Computed values

| Compound | Space group | Case | Functional | Remark | Result |
|---|---|---|---|---|---|
| lead pyrotantalate | C2/m, monoclinic | - | DFT-r2SCAN | - | directionally averaged hole effective mass (harmonic mean) 0.749 mₑ |
| MoBaS4 | I4_1/a, tetragonal | - | LAK | - | directionally averaged hole effective mass (harmonic mean) 1.354 mₑ |
| MoWTe4 | Cmm2, orthorhombic | - | rMS-RPBEl | doubtful | directionally averaged hole effective mass (harmonic mean) 0.712 mₑ |
| HfWO5 | C2/m | +1% uniaxial strain along [001] | AM05 | - | directionally averaged hole effective mass (harmonic mean) 2.107 mₑ; strain energy 0.601 meV/atom; longitudinal stress in uniaxial tension (+) or compression (−) 1.430 GPa |
| Zr3Pt2NiGe3 | P3m1 | +1% biaxial strain in the (11-20) plane, other dimensions held | DFT-PBEsol | - | directionally averaged hole effective mass (harmonic mean) 0.515 mₑ; strain energy 3.991 meV/atom; half-trace of the in-plane stress tensor (compression negative) 3.404 GPa |
| C2H4O2SSe | Pc, monoclinic | - | rVV10 | - | directionally averaged hole effective mass (harmonic mean) 1.551 mₑ |
| C5H5BO4 | P2_1/c, monoclinic | (001)-plane biaxial strain: -2.4% | vdW-DF | - | directionally averaged hole effective mass (harmonic mean) 2.350 mₑ |
| SrBa2S3 | P-3m1, trigonal | - | DFT (LDA) | - | directionally averaged hole effective mass (harmonic mean) 0.498 mₑ |
| CoCsS2 | R3m, rhombohedral | - | MVS | - | directionally averaged hole effective mass (harmonic mean) 2.226 mₑ |
| C4H8N3O4P | P1 | - | DFT (LDA) | - | directionally averaged hole effective mass (harmonic mean) 4.905 mₑ |
| aluminum arsenate | C222_1, orthorhombic | - | GLLB-SC | - | directionally averaged hole effective mass (harmonic mean) 3.575 mₑ |
| BiInNa2I6 | R3, rhombohedral | +1% biaxial (0001) strain at constant perpendicular cell length | mBEEF | - | directionally averaged hole effective mass (harmonic mean) 0.471 mₑ |
| SrGe2I6 | C2/m, monoclinic | (001)-plane biaxial strain: +2% | mBEEF | doubtful | directionally averaged hole effective mass (harmonic mean) 1.006 mₑ |
| InBiSe2 | R3m | +1.5% uniaxial strain along [1-100], other dimensions held | TASK | - | directionally averaged hole effective mass (harmonic mean) 0.253 mₑ |
| Mo2AgAlO8 | P-3m1, trigonal | - | DFT-PBEsol | doubtful | directionally averaged hole effective mass (harmonic mean) 5.888 mₑ |
| CdI2-type hafnium diselenide | - | ε_[1-100] = +1.5%, uniaxial | rev-vdW-DF2 | - | directionally averaged hole effective mass (harmonic mean) 0.308 mₑ; strain energy 1.844 meV/atom; longitudinal stress in uniaxial tension (+) or compression (−) 1.631 GPa |